First-principles data

Calculations on tetragonal TaHfC₂ [P4/mmm, No. 123] with r2SCAN meta-GGA yield an E_f of -0.90 eV per atom.